* TaNiSi3 (Cmmm, No. 65): HSE density of states within about 0.2 eV of the Fermi energy 0.393 states/eV per atom
* PuCl3 (P63/m): LDA+U (remark: doubtful) density of states within about 0.2 eV of the Fermi energy 1.096 states/eV per atom, DOS spin polarization near EF 100 %
* LaAu2Si2 (P4/nmm, No. 129): LDA (VWN) density of states within about 0.2 eV of the Fermi energy 0.299 states/eV per atom
* Sc4AlInSi4 (P4/m): mBEEF density of states within about 0.2 eV of the Fermi energy 0.319 states/eV per atom
* Co3Pd4Ni (Pmm2, No. 25): GGA-PBEsol density of states within about 0.2 eV of the Fermi energy 1.176 states/eV per atom, DOS spin polarization near EF -76.91 %, polycrystalline shear modulus in the Voigt-Reuss-Hill approximation 68.59 GPa, VRH Young's modulus 185.7 GPa, maximum spin magnetic moment on a single atom 1.992 μB, ν (Hill average) 0.354
* Ca2ZrSnPN3 (Pm, No. 6): GGA-PBEsol density of states within about 0.2 eV of the Fermi energy 0.049 states/eV per atom
* Ca2YSe3 (P-3m1, No. 164): TM density of states within about 0.2 eV of the Fermi energy 0.239 states/eV per atom
* YZrCo2 (P4/mmm): DFT-LDA density of states within about 0.2 eV of the Fermi energy 0.920 states/eV per atom, average Fermi velocity 2.801 10⁵ m/s, maximum spin magnetic moment on a single atom 0.000 μB
* BiVCl6 (R-3, No. 148): TPSS density of states within about 0.2 eV of the Fermi energy 0.729 states/eV per atom, DOS spin polarization near EF 100 %, maximum spin magnetic moment on a single atom 1.839 μB
* Ba2Zn7Ge (P-4m2), on the lattice of Ba2Zn7Cd: vdW-DF-C09 density of states within about 0.2 eV of the Fermi energy 0.651 states/eV per atom
* SrCaIrRh3 (R3m, No. 160): GGA-PBEsol density of states within about 0.2 eV of the Fermi energy 1.062 states/eV per atom
* YSn2 (I4_1/amd, No. 141): GAM (remark: doubtful: it relaxed to a cell whose proportions differ from the given one's by over 8%) density of states within about 0.2 eV of the Fermi energy 0.740 states/eV per atom
* Ti3Pd5 (P4/mmm, No. 123), at 15 GPa: HSE density of states within about 0.2 eV of the Fermi energy 0.442 states/eV per atom
* orthorhombic NiSi (Pnma, No. 62), +2.25% shear strain between [001] and [010]: GGA-PBEsol density of states within about 0.2 eV of the Fermi energy 0.265 states/eV per atom, energy relative to the unstrained structure 2.189 meV/atom, shear stress σs 2.622 GPa
* Fe2CoPt3 (P2/m, No. 10): optB88-vdW+SOC density of states within about 0.2 eV of the Fermi energy 0.940 states/eV per atom, maximum spin magnetic moment on a single atom 2.890 μB, largest absolute orbital contribution to an atom's magnetic moment 0.077 μB
* V6RhGa (Pm-3), -2.25% biaxial strain in the (110) plane: GGA-PBEsol density of states within about 0.2 eV of the Fermi energy 1.081 states/eV per atom, energy relative to the unstrained structure 15.45 meV/atom, mean in-plane stress σ∥ (positive = tensile) -8.495 GPa
* CoTe5 (Cmmm, No. 65): DFT-LDA (remark: doubtful) density of states within about 0.2 eV of the Fermi energy 0.408 states/eV per atom
* WMo2 (P-1, No. 2), at 5 GPa: optPBE-vdW density of states within about 0.2 eV of the Fermi energy 0.592 states/eV per atom
* TaW2S2Se4 (P3m1, No. 156): r2SCAN-L density of states within about 0.2 eV of the Fermi energy 0.317 states/eV per atom
* Ba2PtCu (P21/m): SCAN density of states within about 0.2 eV of the Fermi energy 0.582 states/eV per atom
* CrRu2Rh6 (C2/m, No. 12), -1.2% biaxial strain in the (001) plane: HSEsol density of states within about 0.2 eV of the Fermi energy 0.721 states/eV per atom, energy relative to the unstrained structure 8.006 meV/atom, mean in-plane stress σ∥ (positive = tensile) -8.677 GPa
* AsSe2 (R-3m, No. 166): vdW-DF-cx density of states within about 0.2 eV of the Fermi energy 0.544 states/eV per atom
* Hf2TlC (P6_3/mmc, No. 194), +3% uniaxial strain along [0001]: v2-sregTM density of states within about 0.2 eV of the Fermi energy 0.239 states/eV per atom
* Au (Fm-3m): AM05 density of states within about 0.2 eV of the Fermi energy 0.282 states/eV per atom, average Fermi velocity 13.45 10⁵ m/s